Computed values

Formula	Space group	Method	Elastic constant C44 [GPa]	Poisson's ratio (Hill average)	Longitudinal speed of sound in a polycrystal [km/s]	Transverse speed of sound in a polycrystal [km/s]	Elastic Debye temperature [K]
Ca3AlO4F	I4/mcm	SevenNet-l3i5 (machine-learned potential)	57.80	0.260	7.270	4.141	590.1
HfPt8	I4/mmm	MACE-MPA-0 (machine-learned potential)	92.24	0.365	4.096	1.888	251.2